Simulation summary

## Pt2IrSc3 (space group C2/m, monoclinic)
HSE results
remark: doubtful: the cells may differ in a second way, such as a distortion that only some of them made, so their differences needn't come from the stated change
electronic DOS in a window of about ±0.4 eV centered on the Fermi energy: 0.435 states/eV per atom

## Ni10PtFe (space group C2/m, monoclinic), uniaxial strain ε = -1.6% along [010]
GGA-PBEsol results
electronic DOS in a window of about ±0.4 eV centered on the Fermi energy: 1.267 states/eV per atom
spin polarization near the Fermi level: -57.25 %
maximum spin magnetic moment on a single atom: 2.921 Bohr magnetons
energy relative to the unstrained structure: 1.478 meV/atom
uniaxial stress (tension positive): -2.656 GPa

## La2Au4ZnCd3 (space group C222)
r²SCAN+D3(BJ)-ATM results
electronic DOS in a window of about ±0.4 eV centered on the Fermi energy: 0.495 states/eV per atom
alloy formation enthalpy from the I4/mmm parent compounds LaAu2Zn2 and LaAu2Cd2: 8.536 meV/atom

## AlZn2BaGe (space group Fmm2, orthorhombic)
vdW-DF3-opt2 results
electronic DOS in a window of about ±0.4 eV centered on the Fermi energy: 0.334 states/eV per atom

## CuO (space group I4_1/a, tetragonal)
GGA-PBEsol results
electronic DOS in a window of about ±0.4 eV centered on the Fermi energy: 0.471 states/eV per atom

## CaZn5Te6 (space group P-31m)
r²SCAN results
electronic DOS in a window of about ±0.4 eV centered on the Fermi energy: 0.331 states/eV per atom

## Sc4AsP2Bi (space group P2/m, monoclinic)
LDA results
electronic DOS in a window of about ±0.4 eV centered on the Fermi energy: 0.234 states/eV per atom

## CaY2Pt2Au (space group I4mm)
r²SCAN+D3(BJ)-ATM results
electronic DOS in a window of about ±0.4 eV centered on the Fermi energy: 0.523 states/eV per atom

## VN (space group I4/mmm, tetragonal), same cell size and shape as FeN
HSE results
electronic DOS in a window of about ±0.4 eV centered on the Fermi energy: 0.736 states/eV per atom
max. Γ phonon freq. (computed cell): 435.9 cm-1

## InIrCa2N (space group P4/mmm, tetragonal)
r²SCAN results
electronic DOS in a window of about ±0.4 eV centered on the Fermi energy: 0.447 states/eV per atom

## AlCd3B8 (space group P6/mmm, hexagonal)
LDA results
electronic DOS in a window of about ±0.4 eV centered on the Fermi energy: 0.186 states/eV per atom

## NbWMoS6 (space group Cm)
r²SCAN+rVV10 results
electronic DOS in a window of about ±0.4 eV centered on the Fermi energy: 0.293 states/eV per atom

## AuIn (space group P4/nmm)
HSE results
electronic DOS in a window of about ±0.4 eV centered on the Fermi energy: 0.261 states/eV per atom

## WMo5Nb4Ta2 (space group Cm, monoclinic)
TM results
electronic DOS in a window of about ±0.4 eV centered on the Fermi energy: 0.761 states/eV per atom

## Ti2NbAlC2 (space group P3m1)
HSE results
electronic DOS in a window of about ±0.4 eV centered on the Fermi energy: 0.254 states/eV per atom

## TaAu (space group Cmmm)
OFR2 results
electronic DOS in a window of about ±0.4 eV centered on the Fermi energy: 0.729 states/eV per atom

## AgSrF4 (space group I4/mcm, tetragonal)
optB88-vdW results
electronic DOS in a window of about ±0.4 eV centered on the Fermi energy: 0.450 states/eV per atom

## V2TiWS8 (space group Pmm2)
optB86b-vdW results
electronic DOS in a window of about ±0.4 eV centered on the Fermi energy: 0.500 states/eV per atom
spin polarization near the Fermi level: 14.73 %
maximum spin magnetic moment on a single atom: 0.759 Bohr magnetons

## In2Y2Se (space group C2/m, monoclinic)
MS1 results
electronic DOS in a window of about ±0.4 eV centered on the Fermi energy: 0.241 states/eV per atom

## Hf2ZrTaTi8 (space group C2/m)
GGA-PBEsol results
electronic DOS in a window of about ±0.4 eV centered on the Fermi energy: 1.157 states/eV per atom
VRH shear modulus G: 47.78 GPa
VRH Young's modulus: 126.9 GPa
max. Γ phonon freq. (computed cell): 263.9 cm-1
alloy formation enthalpy from the Immm parent compounds HfZrTi4 and HfTaTi4: 3.243 meV/atom
ν_H: 0.328

## ordered Zr0.5Ti0.5TaGe (space group I4mm, tetragonal)
r²SCAN results
electronic DOS in a window of about ±0.4 eV centered on the Fermi energy: 0.521 states/eV per atom
max. Γ phonon freq. (computed cell): 265.5 cm-1

## Ge4Sn2SiC (space group Pm, monoclinic)
HSE results
electronic DOS in a window of about ±0.4 eV centered on the Fermi energy: 0.142 states/eV per atom
alloy formation enthalpy from the Pm parent compounds Ge4Si3C and Ge4Sn3C: 90.99 meV/atom

## Hf2TiZr6Ag3 (space group Cmmm), +3% biaxial strain in the (001) plane
MS-PBEl results
electronic DOS in a window of about ±0.4 eV centered on the Fermi energy: 0.901 states/eV per atom

## Al2PN (space group P4/mmm, tetragonal)
r²SCAN results
electronic DOS in a window of about ±0.4 eV centered on the Fermi energy: 0.141 states/eV per atom
max. Γ phonon freq. (computed cell): 551.9 cm-1